Calculated properties

Task: estimate the SevenNet-l3i5 (machine-learned potential) result for BaSrTlInI6 in R3.
Answer: polycrystalline shear modulus in the Voigt-Reuss-Hill approximation 2.17 GPa, E$_{VRH}$ 6.12 GPa, elastic constant C$_{11}$ 15.08 GPa, elastic constant C$_{12}$ 11.38 GPa, elastic constant C$_{13}$ 9.96 GPa and elastic constant C$_{33}$ 11.16 GPa

Q: What does MACE-MPA-0 (machine-learned potential) give for CoAu$_3$Al$_6$ in P3m1?
A: The polycrystalline shear modulus in the Voigt-Reuss-Hill approximation is 43.13 GPa, the E$_{VRH}$ is 115.7 GPa, the elastic constant C$_{11}$ is 185.7 GPa, the elastic constant C$_{12}$ is 102.5 GPa, the elastic constant C$_{13}$ is 85.04 GPa and the elastic constant C$_{33}$ is 176.1 GPa.

Q: What does PET-OMat-S (machine-learned potential) give for MgBe$_3$C$_4$N$_8$ in I222?
A: The polycrystalline shear modulus in the Voigt-Reuss-Hill approximation is 31.69 GPa, the E$_{VRH}$ is 86.25 GPa, the highest zone-center phonon frequency of the computed cell is 2181 cm⁻¹, the excess enthalpy over a mechanical mixture of I-4m2 BeCN$_2$ and I-4m2 MgCN$_2$ is -7.136 meV per atom, the ν$_H$ is 0.361 and the v$_L$ (polycrystal) is 8.377 km/s.

Q: What does r2SCAN meta-GGA give for Li4Rb3KTe4 in I4mm?
A: The polycrystalline shear modulus in the Voigt-Reuss-Hill approximation is 11.31 GPa, the E$_{VRH}$ is 28.45 GPa, the excess enthalpy over a mechanical mixture of P4/nmm RbLiTe and P4/nmm KLiTe is 2.179 meV per atom, the ν$_H$ is 0.258, the v$_L$ (polycrystal) is 3.102 km/s and the transverse acoustic velocity v$_T$ in polycrystalline form is 1.772 km/s.